| Crystal | Symmetry | System | Theory | Remark | log10 of the oxygen solubility (atoms per host atom) at 100 °C | log10 of the oxygen solubility (atoms per host atom) at 400 °C | log10 of the oxygen solubility (atoms per host atom) at 800 °C |
|---|---|---|---|---|---|---|---|
| orthorhombic NiSi | Pnma, no. 62 | O$_{i}$ center, O$_2$ partial pressure of 1 bar, provided no compound precipitates | r²SCAN | not checked against measurements | -5.2 | -4.9 | -4.8 |